Calculated properties

## monoclinic Sr(OH)2·2H2O (space group Cm)
r2SCAN+rVV10, with faces that a learned potential relaxed and DFT didn't results
nanoparticle formation energy ΔE_f at a size of 5 nm, using slab models relaxed only with a machine-learned interatomic potential: -1.445 eV/atom